Compound & Space group & System & Functional & Remark & Result & measured \\
\hline
TiCrC & #160 & - & MACE-MPA-0 (machine-learned potential) & - & elastic stiffness constant C$_{44}$ 42.42 GPa; Poisson's ratio (Hill) 0.348; polycrystalline P-wave velocity 6.439 km/s; shear sound speed (polycrystalline) 3.109 km/s; Debye temperature (elastic) 468.3 K & - \\
nickel(II) oxide & #166 & - & GGA-PBEsol & doubtful & hole effective mass m$_{h}$* harmonically averaged over directions 0.861 m_e & NiO (rocksalt, Fm-3m): hole mass 6 m_e \\
TaNbS$_{2}$Se$_{2}$ & - & ultrathin sheet, +0.8% biaxial strain in its plane & AM05 & - & DOS near E$_{F}$ (about ±0.2 eV) 0.524 states/eV per atom; strain energy per atom 1.275 meV atom⁻¹; average in-plane stress (tensile positive) 0.824 N/m & - \\
Mg$_{5}$ZnO$_{6}$ & #12 & +0.75% biaxial strain in the (010) plane & rigid-ion Morse (force field) & - & V/N 9.5 Å^3/atom & - \\